Simulation summary

| Compound | Theory | Result |
|---|---|---|
| carbon jump from O-site NH via Si⁴⁺ to O, around site 28 (Si-O-Si bond angles 148° and 148°) in model A of the Si(001)/SiO2 interface | HSE06 (CP2K, on a learned potential's structure) | reaction energy of the hop 0.862 eV; diffusion barrier 2.55 eV |
| Si/amorphous Ti0.50Si0.50 interface (sample 14) with P in place of Si at site 2 of layer 2 (neighboring atoms: 2 Ti and 3 Si) | PET-MAD (a learned potential, unrelaxed) | segregation energy E_seg from the bulk -0.0829 eV |